DFT results

When ZrFe5Si3 (space group P4/mmm) is calculated with HSE06, the theoretical energy band gap is 0.00 eV.
When monoclinic Cs<sub>2</sub>RbFe(CN)<sub>6</sub> (space group P2<sub>1</sub>/c) is calculated with HSE06, the theoretical energy band gap is 3.12 eV.
We ran r²SCAN on tetragonal ScHfSb (space group P4/nmm) and found that its theoretical energy band gap is 0.00 eV.
We ran r²SCAN on tetragonal Ti<sub>10</sub>VBi<sub>5</sub> (space group I422) and found that its theoretical energy band gap is 0.00 eV.
When tetragonal Fe<sub>2</sub>Al (space group I4<sub>1</sub>/amd) is calculated with r²SCAN, the theoretical energy band gap is 0.00 eV.
When tetragonal K<sub>3</sub>CdCl<sub>5</sub> (space group I4/mcm) is calculated with HSE06, the theoretical energy band gap is 4.72 eV.
When orthorhombic ordered RbI<sub>0.75</sub>Br<sub>0.25</sub> (space group Cmmm) is calculated with HSE06, the theoretical energy band gap is 4.87 eV.
We ran r²SCAN on tetragonal Pd<sub>5</sub>GeP (space group P4/mmm) and found that its theoretical energy band gap is 0.00 eV.
We ran r²SCAN+rVV10 on C16H14N2OS (space group P21) and found that its theoretical energy band gap is 1.96 eV.
When KPaPd2Sb2 (space group P-3m1) is calculated with HSE06, the theoretical energy band gap is 0.47 eV.
We ran HSE06 on monoclinic RbSnP<sub>2</sub>S<sub>7</sub> (space group C2) and found that its theoretical energy band gap is 0.51 eV.
When orthorhombic dipotassium barium hexanitrocuprate(II) (K<sub>2</sub>BaCu(NO<sub>2</sub>)<sub>6</sub>) (space group Fmmm) is calculated with r²SCAN+U, the theoretical energy band gap is 1.04 eV.
When orthorhombic La<sub>2</sub>HfSe<sub>5</sub> (space group Pnma) is calculated with r²SCAN, the theoretical energy band gap is 1.10 eV.
When triclinic TlNp<sub>2</sub>Br<sub>8</sub> (space group P-1) is calculated with r²SCAN+rVV10, the theoretical energy band gap is 0.00 eV.
We ran HSE06 on kyanite (Al2SiO5) (space group P-1) and found that its theoretical energy band gap is 7.70 eV. In experiments on it, the band gap is 9.4 eV (kyanite, 300 K, normal-incidence specular reflectance).
We ran r²SCAN on hexagonal Zr<sub>3</sub>Ti<sub>2</sub>Ge<sub>3</sub> (space group P6<sub>3</sub>/mcm) and found that its theoretical energy band gap is 0.00 eV.
We ran HSE06 on monoclinic NaNiAl<sub>3</sub>Cl<sub>12</sub> (space group P2<sub>1</sub>/c) and found that its theoretical energy band gap is 4.54 eV.
When AlTi3N2 (space group P63/mmc) is calculated with HSE06, the theoretical energy band gap is 0.00 eV.
When monoclinic K<sub>2</sub>CaCoF<sub>6</sub> (space group P2/m) is calculated with HSE06, the theoretical energy band gap is 5.16 eV.
We ran HSE06 on cubic Ba<sub>2</sub>LuCmO<sub>6</sub> (space group Fm-3m) and found that its theoretical energy band gap is 0.00 eV.
We ran HSE06 on LiYCdCl6 (space group P-31c) and found that its theoretical energy band gap is 5.67 eV.
We ran HSE06 on K6TiF12 (space group R-3) and found that its theoretical energy band gap is 0.00 eV.
We ran HSE06 on CsNaGa2Cl8 (space group R-3) and found that its theoretical energy band gap is 6.13 eV.
When MgCdSnF6 (space group P312) is calculated with HSE06, the theoretical energy band gap is 4.42 eV.
We ran HSE06 on monoclinic NaBa<sub>4</sub>B<sub>10</sub>O<sub>18</sub>BrF<sub>2</sub> (space group P2<sub>1</sub>/c) and found that its theoretical energy band gap is 6.28 eV.
When Rb2NaPuBr6 (space group P21/c) is calculated with r²SCAN+rVV10, the theoretical energy band gap is 1.11 eV.
We ran HSE06 on triclinic C<sub>22</sub>H<sub>19</sub>CuN<sub>3</sub>O<sub>5</sub>S (space group P1) and found that its theoretical energy band gap is 3.22 eV.
We ran HSE06 on monoclinic Rb<sub>2</sub>Er<sub>2</sub>ZrS<sub>6</sub> (space group C2/m) (remark: 4f levels left out) and found that its theoretical energy band gap is 2.77 eV.
We ran HSE06 on monoclinic cobalt diarsenide (CoAs<sub>2</sub>) (space group P2<sub>1</sub>/c) and found that its theoretical energy band gap is 0.28 eV. In the lab, it shows a band gap of 0.35 eV (thermal gap, approximate).
We ran r²SCAN on Rb4YPu3O12 (space group I4/mmm) and found that its theoretical energy band gap is 0.67 eV.
We ran HSE06 on In6ReO12 (space group R-3) and found that its theoretical energy band gap is 1.52 eV.
We ran r²SCAN on tetragonal Rh<sub>2</sub>Zn<sub>2</sub>B (space group P4/mbm) and found that its theoretical energy band gap is 0.00 eV.